When the gas-phase reaction MoHCl3(PMe3)2 → MoCl2(PMe3)2 + HCl is calculated with ωB97M-V//PBE0-D3(BJ) (remark: not checked against measurements; a ground state's spin is unsure), the enthalpy of reaction at 298 K is 144.2 kJ/mol, the reaction Gibbs energy, Δ_rG, at T = 298 K and p = 1 bar is 94 kJ/mol, the reaction Gibbs energy, Δ_rG, at T = 500 K and p = 1 bar is 61 kJ/mol and the reaction Gibbs energy, Δ_rG, at T = 700 K and p = 1 bar is 30 kJ/mol.

When the gas-phase reaction Pt(MeCp)Me3 + H2O → Pt(MeCp)Me2(OH) + CH4 is calculated with ωB97M(2)//PBE0-D3(BJ) (remark: not checked against measurements), the enthalpy of reaction at 298 K is 29.4 kJ/mol.

We ran rev-vdW-DF2//PBE0-D3(BJ) on the gas-phase reaction CH3CHNC(CH3)NC(CH2)CH3 → CH3CHNC(CH3)NH + CH2CCH2 (remark: not checked against measurements) and found that its enthalpy of reaction at 298 K is 135.2 kJ/mol.

When the ligand redistribution TaF₅(g) + Al(CH₃)₃(g) → Ta(CH₃)F₄(g) + Al(CH₃)₂F(g) is calculated with r2SCAN-D4//ωB97X-D3(BJ) (remark: not checked against measurements), the ΔH_rxn at 298 K is -31.9 kJ/mol.

When the gas-phase reaction Te(NEtMe)2 + H2O → Te(NEtMe)(OH) + HNEtMe is calculated with r2SCAN-D4//PBE0-D3(BJ) (remark: not checked against measurements), the enthalpy of reaction at 298 K is -1.3 kJ/mol.

When the gas-phase reaction MoOBr2 → MoOBr + Br is calculated with r2SCAN+rVV10//PBE0-D3(BJ) (remark: not checked against measurements), the enthalpy of reaction at 298 K is 377.6 kJ/mol.

We ran ωB97M(2)//PBE0-D3(BJ) on the gas-phase reaction Ir(acac)(CO)2 + NH3 → Ir(NH2)(CO)2 + Hacac (acac: acetylacetonato) (remark: not checked against measurements) and found that its enthalpy of reaction at 298 K is 145.4 kJ/mol.

We ran ωB97M-V//PBE0-D3(BJ) on the gas-phase reaction Sb(OEt)3 + HF → SbF(OEt)2 + EtOH (remark: not checked against measurements) and found that its enthalpy of reaction at 298 K is -39.1 kJ/mol, its reaction Gibbs energy, Δ_rG, at T = 298 K and p = 1 bar is -48 kJ/mol, its reaction Gibbs energy, Δ_rG, at T = 500 K and p = 1 bar is -56 kJ/mol and its reaction Gibbs energy, Δ_rG, at T = 700 K and p = 1 bar is -64 kJ/mol.

We ran r2SCAN-D4//PBE0-D3(BJ) on the gas-phase reaction IrF3 + H2 → IrHF2 + HF (remark: not checked against measurements) and found that its enthalpy of reaction at 298 K is -92.6 kJ/mol.

When the gas-phase reaction Al(C2H5)2(CH3) → Al(C2H5)2 + CH3 is calculated with RPBE//PBE0-D3(BJ) (remark: not checked against measurements), the enthalpy of reaction at 298 K is 301.6 kJ/mol.

We ran PBE0-D3(BJ) on the gas-phase reaction P(NEtMe)3 + NH3 → P(NH2)(NEtMe)2 + HNEtMe (remark: not checked against measurements) and found that its enthalpy of reaction at 298 K is 6.4 kJ/mol and its ΔS of reaction at T = 298 K and p = 1 bar is 34 J/(mol K).

When the gas-phase reaction SiBr3I → SiBr2I + Br is calculated with r2SCAN+rVV10//PBE0-D3(BJ) (remark: not checked against measurements), the enthalpy of reaction at 298 K is 348.4 kJ/mol.